When an O atom (neighbours Ga at 1.83 Å (which has 4 O), Ga at 1.89 Å (4 O), Zn at 1.93 Å (4 O)) in amorphous ternary oxide containing gallium and zinc in a mole ratio of 1 to 2 (melt-quench model no. 3, without defects, 1 eV smearing, energy calibration from the experimental ZnO peak position) is calculated with r2SCAN with a full core hole (remark: not checked against measurements; a learned potential made the glass), the cross section at the 1st of 3 maxima in the O K-edge NEXAFS spectrum is 0.88 Mb, the oxygen K-edge photoabsorption cross section at peak 2 of 3 is 1.06 Mb and the O K-edge XANES peak cross-section (peak 3 of 3) is 0.41 Mb.